First-principles data

| Formula | System | Functional | Remark | Result |
|---|---|---|---|---|
| GaAs | gold in an interstitial position (Auᵢ), charge +1, atom: As with 4 Ga at 2.45 to 2.67 Å and 1 Au at 2.55 Å, 2.5 Å from the defect | r²SCAN | - | Bader charge of As (ground state) -0.58 e; change in the Bader charge of As (from the perfect crystal) 0.09 e |
| In₀.₅Ga₀.₅As(110) (clean surface) | surface As atom (bonded to Ga and In, and to O of the adsorbate; 1.1 Å above the adsorbate-free surface's top heavy atom) beside intact adsorbed O2, adsorbate coverage of 0.69 per nm² | r²SCAN on r²SCAN+rVV10 geometries | the alloy is an ordered stand-in; a bond of the surface opens | Bader charge of As (ground state) 0.18 e; Bader charge of As (with the core hole, counting its charge) 0.16 e |